First-principles data

compound, symmetry, system, method, remark, mean outward displacement of first-shell atoms from the defect site [Å], maximum displacement of a host atom from its unrelaxed position [Å]
Ca3Ga4Al2, C2/m, "neutral Ga vacancy (4-fold site), 27-atom cell", r²SCAN, -, 0.138, 0.490
ordered Mg₁.₅Cd₀.₅SnO₃, Pm, "neutral vacant magnesium site (site 1 of 3), 24-atom simulation cell", HSE06+D3, -, 0.289, 1.326
MgCdIn4O8, C2/m, "neutral O vacancy (next to 1 Cd, 2 In and 1 Mg), 28-atom cell", r²SCAN, -, -0.035, 0.291
ordered Ge₀.₇₅Si₀.₂₅, P3, "neutral vacant silicon site (site 3 of 3), 72-atom simulation cell", r²SCAN, -, -0.217, 0.253
Co₆GaAl₅, Cmmm, "neutral gallium on the aluminum site (site 3 of 3), 36-atom simulation cell", r²SCAN, -, 0.001, 0.011
MnFeSi, P3m1, "neutral silicon on the iron site (next to 2 Mn and 6 Si), 36-atom simulation cell", r²SCAN, not the ground state; doubtful, 0.083, 0.129
Rb₂ZrBr₆, I4/m, "neutral vacant bromine site (5-fold site), 36-atom simulation cell", r²SCAN, -, 0.269, 0.344
NbW₃S₂Se₆, Imm2, "neutral vacant selenium site (site 1 of 3), 24-atom simulation cell", r2SCAN+D3(BJ), -, -0.125, 0.159
AcZn₂PN₄, I-42m, "neutral vacant actinium site, 32-atom simulation cell", r²SCAN, -, -0.026, 0.317
ordered Cd₀.₄Zn₀.₆S₀.₆Se₀.₄, Cm, "neutral vacant sulfur site (next to 1 Cd and 3 Zn), 30-atom simulation cell", HSE06, -, 0.033, 0.736
AlNbO₄, C2/c, "neutral niobium on the aluminum site, 24-atom simulation cell", r²SCAN, -, 0.097, 0.199
Ca₃TaO₆, R-3, "neutral calcium on the tantalum site (site 2 of 2), 40-atom simulation cell", r²SCAN, -, 0.270, 0.315
Ac₂SH₄, R-3m, "neutral vacant actinium site, 49-atom simulation cell", GGA-PBEsol, -, 0.284, 1.431
ordered PbSe₀.₅Te₀.₅, C2/m, "neutral vacant selenium site (site 2 of 2), 36-atom simulation cell", r²SCAN, -, -0.035, 0.067
TiAlTa₂C₄, P2/m, "neutral titanium on the aluminum site, 32-atom simulation cell", r²SCAN, -, 0.011, 0.022
TiPtS₄, P-3m1, "neutral sulfur on the platinum site, 36-atom simulation cell", r2SCAN+D3(BJ), -, 0.043, 0.058